We ran r2SCAN+rVV10 on AuS3Br (P1, triclinic) and found that its avg. Bader vol. (Au) is 28.5 Å^3, its avg. Bader vol. (S) is 22.4 Å^3 and its avg. Bader vol. (Br) is 33.5 Å^3.
We ran DFT (r2SCAN) on PdCu2Au2 (Cmc21, orthorhombic) and found that its avg. Bader vol. (Pd) is 15.7 Å^3, its avg. Bader vol. (Cu) is 11.3 Å^3 and its avg. Bader vol. (Au) is 18.0 Å^3.
When AgNb3O8 (Ibam, orthorhombic) is calculated with DFT (r2SCAN), the avg. Bader vol. (Ag) is 17.3 Å^3, the avg. Bader vol. (Nb) is 8.9 Å^3 and the avg. Bader vol. (O) is 11.4 Å^3.
When C24H24N10O2Pd (P-1, triclinic) is calculated with r2SCAN+rVV10, the avg. Bader vol. (Pd) is 20.4 Å^3, the avg. Bader vol. (C) is 9.6 Å^3, the avg. Bader vol. (O) is 19.1 Å^3, the avg. Bader vol. (N) is 15.0 Å^3 and the avg. Bader vol. (H) is 5.0 Å^3.
We ran DFT (r2SCAN) on LiAgZrSe3 (P21/m, monoclinic) and found that its avg. Bader vol. (Li) is 4.4 Å^3, its avg. Bader vol. (Ag) is 20.3 Å^3, its avg. Bader vol. (Zr) is 13.5 Å^3 and its avg. Bader vol. (Se) is 33.3 Å^3.
When U2Al3C4 (P63/mmc, hexagonal) is calculated with DFT (r2SCAN), the avg. Bader vol. (U) is 18.0 Å^3, the avg. Bader vol. (Al) is 4.5 Å^3 and the avg. Bader vol. (C) is 17.4 Å^3.
When FeRh3Ir12 (P4/mmm, tetragonal) is calculated with DFT (r2SCAN), the avg. Bader vol. (Fe) is 9.1 Å^3, the avg. Bader vol. (Rh) is 12.6 Å^3 and the avg. Bader vol. (Ir) is 14.8 Å^3.
When LiTl2InF6 (Fm-3m) is calculated with DFT (r2SCAN), the avg. Bader vol. (Li) is 3.2 Å^3, the avg. Bader vol. (Tl) is 25.2 Å^3, the avg. Bader vol. (In) is 10.8 Å^3 and the avg. Bader vol. (F) is 13.9 Å^3.
When C13H9FN2O4 (P21, monoclinic) is calculated with r2SCAN+rVV10, the avg. Bader vol. (C) is 8.5 Å^3, the avg. Bader vol. (H) is 5.7 Å^3, the avg. Bader vol. (O) is 17.6 Å^3, the avg. Bader vol. (N) is 12.4 Å^3 and the avg. Bader vol. (F) is 13.6 Å^3.
When LaMg4 (I4/m) is calculated with DFT (r2SCAN), the avg. Bader vol. (La) is 31.6 Å^3 and the avg. Bader vol. (Mg) is 25.0 Å^3.
When In3Sb5O12 (I-43m, cubic) is calculated with DFT (r2SCAN), the avg. Bader vol. (In) is 11.9 Å^3, the avg. Bader vol. (Sb) is 20.8 Å^3 and the avg. Bader vol. (O) is 13.1 Å^3.
When La3CoBi (I4/mcm, tetragonal) is calculated with r2SCAN+rVV10, the avg. Bader vol. (La) is 26.2 Å^3, the avg. Bader vol. (Co) is 19.9 Å^3 and the avg. Bader vol. (Bi) is 50.3 Å^3.